Calculated properties

Formula & Symmetry & System & Functional & Remark & Result \\
\hline
hexagonal tantalum niobium molybdenum phosphide (Ta₂Nb₂MoP₅) & P6̄m2 & point defect Moᵢ×, 30-atom cell & r2SCAN & - & largest shift of a host atom 0.327 Å \\
Ag2HgGeS2Te2 & Fmm2 & (110) surface, 12.0 Å film & PBEsol & - & ionization energy 5.37 eV \\
tetragonal B1 In2 P3 & I4̄m2 & - & mTASK & doubtful & mean electron effective mass 0.27 m_e \\
trigonal intermetallic Pb₇GaSn & P312 & - & PBEsol & - & density of states within about 0.4 eV of the Fermi level 0.432 states/eV per atom \\